{"compound": "SnMgPd", "space_group": "F4̄3m", "method": "HSE03", "average volume per atom [Å³/atom]": 21}
{"compound": "GaAg₂Ca", "space_group": "R3̄m", "method": "HSE06 hybrid DFT", "enthalpy of formation [eV/atom]": -0.2}
{"compound": "VNb₂WC₄", "space_group": "Pmm2", "method": "r2SCAN meta-GGA", "average volume per atom [Å³/atom]": 11}
{"compound": "CdAl4P4Te", "space_group": "R3m", "system": "+2% uniaxial strain along [11-20], other dimensions held", "method": "SevenNet-0 (machine-learned potential)", "remark": "without LO-TO splitting", "highest optical phonon frequency at Γ [1/cm]": 406}
{"compound": "Ra2ZrSnO6", "space_group": "Fm-3m", "system": "-1% biaxial strain in the (001) plane", "method": "LC-ωPBE", "calculated energy band gap [eV]": 11.4}
{"compound": "GaAl4PSb4", "space_group": "R3m", "system": "+3% biaxial strain in the (0001) plane, other dimensions held", "method": "MACE-MPA-0 (machine-learned potential)", "remark": "without LO-TO splitting", "highest optical phonon frequency at Γ [1/cm]": 370}
{"compound": "pyrite-type MgO₂", "system": "-1.5% biaxial strain in the (001) plane", "method": "optB88-vdW", "E_strain [meV per atom]": 4.403, "average in-plane stress (σ_xx + σ_yy)/2 (tensile > 0) [GPa]": -4.616}
{"compound": "FeMnSi₈", "space_group": "Cmmm", "method": "HSE06 hybrid DFT", "density of electronic states g(E) within roughly 0.2 eV on either side of the Fermi level [states/eV per atom]": 0.185, "near-E_F spin polarization [%]": 25.87}
{"compound": "BeZn3S4", "space_group": "P-43m", "method": "PET-OMat-S+D3(BJ) (machine-learned potential)", "enthalpy of formation [eV/atom]": -0.9}
{"compound": "HPbSeCl", "space_group": "C2/m", "method": "DD-r2SCANH+SOC", "calculated minimum direct band gap [eV]": 2.820}
{"compound": "Ge₂SSe₂Te", "space_group": "P3m1", "method": "rev-vdW-DF2", "average volume per atom [Å³/atom]": 24}
{"compound": "RuHf₃CN₃", "space_group": "Pm3̄m", "method": "SG4", "remark": "without LO-TO splitting", "highest optical phonon frequency at Γ [1/cm]": 621}